Simulation summary

Compound	Symmetry	Case	Theory	Remark	Result
Ti10CdIn	C2/m, no. 12	-2% uniaxial strain parallel to [100]	DFT (PBEsol)	-	atomic volume 17.1 Å3/atom
Pd3TeS3Se2	Cm, no. 8	-	r2SCAN+D3(BJ)	without LO-TO splitting	ω_max(Γ) 280 cm^-1
YCoSi	P4/nmm	-	r2SCAN+SOC	-	magnetic moment 0.06 μB/atom
LaSnSiSb	Pmmm, no. 47	-	DFT (r2SCAN)	-	highest Γ-point phonon frequency of the simulation cell 179.1 cm^-1
AlIn3Se4	Pm-3m, no. 221	-	AM05	-	heat of formation -0.37 eV per atom
K2MgH3F	Immm	-	PET-MAD-S 1.6+D3(BJ) (machine-learned potential)	-	atomic volume 15.0 Å3/atom
Be2Si2As3P	C2	-	DFT (PBEsol)	-	electron effective mass 0.35 m_e
CaSrAgGa	F-43m	-	DFT (r2SCAN)	-	mean density of states in a window of roughly ±0.2 eV centred on EF 0.710 states/eV per atom; mean Fermi speed 5.464 10⁵ m/s; orientationally averaged unscreened plasma frequency 4.791 eV; ρ0λ averaged over transport directions 13.28 10⁻¹⁶ Ω m²